Computed values

## dissociation of adsorbed CH3C(CH)CHC(CH2)CH3 into adsorbed CH3C(CH)CHC(CH)CH3 and H on Ru(10-15)
harmonic transition-state theory on RPBE//rev-vdW-DF2 results
lg(k_fwd/s⁻¹) at 200 °C: 9.8
lg(k_fwd/s⁻¹) at 300 °C: 10.3
lg(k_fwd/s⁻¹) at 400 °C: 10.7
log10 of the reverse reaction rate per site in s⁻¹ at unit coverages and 300 °C: 6.5